Computed values

formula  case  theory  remark  ΔBE(C 1s) vs. C bonded to H and C in C₂H₂(g) [eV]
(101)-oriented α-cristobalite SiO₂ with a single-silanol surface concentration of 4.9 × 10¹⁴ cm⁻²  C atom (in C2H2; bonded to H and C, and to O of the surface) of reacted C2H2 (turned into C2H3O (with OH from the slab, on Si)), 0.61 nm⁻² coverage  HSE06 ΔSCF on r²SCAN+rVV10 geometries  not checked against measurements; other products may be lower  0.88